Simulation summary

We ran PBEsol on HSE06 geometries on interstitial Ru (Ru(i)) in GaN (gallium mononitride) (charge +1, spin 1/2, about Cs symmetry, nucleus: Ga with 4 N at 1.83 to 2.08 Å and 1 Ru at 2.28 Å, 2.28 Å from the atom with the most spin) (remark: this charge is never the stable one; the isotropic part lacks core polarization) and found that its isotropic ⁶⁹Ga hyperfine coupling a is -28.1 MHz and its axial ⁶⁹Ga hyperfine coupling b (A∥ = a + 2b) is 0.96 MHz.